Computed values

Formula, Space group, Case, Functional, Length of the defect's N-Si bond [Å], net μ_spin [μ_B]
theta-Al₂O₃, "C2/m, monoclinic", "N–Si defect pair (N(O)–Si(Al)), O site with CN = 4, q = 0, Cs defect geometry", r²SCAN, 1.674, 0